orthorhombic InLiNbTe$_{4}$Tl in I222, no. 23 by PBEsol (remark: doubtful) → mean electronic relative permittivity 15.26, long-wavelength refractive index (mean over directions) 3.907
CaMg2Ga2N4 in Cm, on the lattice of CaMg2Al2N4 by r²SCAN → computed band gap 2.4 eV
rhombohedral CdMgO$_{5}$Zn$_{3}$ in R3m, no. 160 by r²SCAN → hole mass (harmonic mean over directions) 0.686 m_e
FeCu2In4 in I4/mmm by r2SCAN+rVV10 (remark: not the ground state) → volume 18 Å³/atom
rhombohedral AgGaMg$_{2}$ in R3m, no. 160 by PET-MAD-S 1.6 (machine-learned potential) → bulk modulus 55 GPa
rhombohedral Al$_{3}$Bi$_{4}$Ga$_{2}$P in R3m, no. 160, in the unit cell of Ga$_{2}$Al$_{3}$PSb$_{4}$ by PBEsol+D3(BJ) → density of states within about 0.2 eV of the Fermi level 0.090 states/eV per atom
tetragonal ordered In$_{0.2}$Ga$_{0.8}$N in I$\bar{4}$m2, no. 119 by r²SCAN → volume 12 Å³/atom
Nb2Ni3Pt in C2 by PBEsol → bulk modulus 233 GPa
LiNi2P2 in I4/mmm, +4.5% biaxial strain in the (001) plane, other dimensions held by SG4 → lowest optical phonon at the zone centre (negative if imaginary) 134.9 cm⁻¹
cubic Hf$_{3}$Te in Pm$\bar{3}$m, no. 221 by HISS → density of states within about 0.2 eV of the Fermi level 0.668 states/eV per atom, mean Fermi velocity 4.191 10⁵ m/s
La2PtSi3 in C2 by r²SCAN → computed band gap 0.0 eV
MgIn2SnAs4 in I-42m, +1% biaxial strain in the (001) plane by CHGNet 0.3.0 (machine-learned potential) → lowest optical phonon at the zone centre (negative if imaginary) 23.25 cm⁻¹
orthorhombic Cd$_{3}$SSe$_{4}$Sn$_{2}$ in Imm2, no. 44 by r²SCAN → computed smallest direct gap 2.130 eV
orthorhombic FeGa$_{12}$Ru$_{3}$ in Amm2, no. 38, biaxially strained by +3.6% in the (001) plane, cell otherwise fixed by GW (G0W0 from r2SCAN) → computed band gap 0.5 eV
rhombohedral B$_{2}$Bi$_{5}$Ga$_{2}$In in R3m, no. 160, in the unit cell of InGa$_{2}$B$_{2}$Sb$_{5}$ by HSE06 → computed band gap 0.0 eV
RuAl2 in Fddd, -0.5% biaxial strain in the (100) plane by HSE06 → volume 14 Å³/atom
rhombohedral AgIO$_{3}$ in R3m, no. 160 by DD-r2SCANH → computed band gap 4.4 eV [experimental value: AgIO3 (Pca21): band gap = 3.4 eV (approximate value)]
monoclinic O$_{2}$SSc$_{2}$ in C2/c, no. 15 by PBEsol → mean distance from the Sc site to its 3 nearest neighbours 2.081 Å
TaTi2N3 in P63mc by PBEsol → computed band gap 0.0 eV
rhombohedral Br$_{6}$Cs$_{2}$HgSn in R$\bar{3}$, no. 148, (0001) biaxial strain, ε = +2.4% by GW (G0W0 from HSE06) → computed smallest direct gap 2.359 eV
monoclinic GaISe in P2$_{1}$/m, no. 11 by rVV10 → formation energy -0.7 eV/atom
monoclinic AuClCs$_{3}$I$_{2}$Rb in Pm, no. 6 by SevenNet-l3i5+D3(BJ) (machine-learned potential) → formation energy -1.5 eV/atom
tetragonal CdNaO$_{4}$P in I$\bar{4}$, no. 82, (100) biaxial strain, ε = -3% by HSE06 → computed band gap 4.9 eV
tetragonal AlNiRuTi in P4mm, no. 99 by r²SCAN → density of states within about 0.2 eV of the Fermi level 0.333 states/eV per atom, mean Fermi velocity 4.090 10⁵ m/s